Calculated properties

crystal & symmetry & system & functional & remark & result \\
\hline
wurtzite AlN & P63mc & vacancy of N, charge +1, atom: N with 4 Al at 1.86 to 1.92 Å, 3.1 Å from the defect & HSE06 ΔSCF on r²SCAN geometries & such values missed their lab check & N 1s binding energy shift with respect to the pristine bulk 0.58 eV \\
bare alpha-Al₂O₃ (0001) & - & N atom (bonded to 2 C and Zr) of intact adsorbed Zr(NEtMe)4, coverage 0.73 per nm² & HSE06 ΔSCF on r²SCAN+rVV10 geometries & not checked against measurements & N 1s CLS vs. N bonded to 2 C and Zr in gaseous tetrakis(ethylmethylamido)zirconium(IV) 0.05 eV \\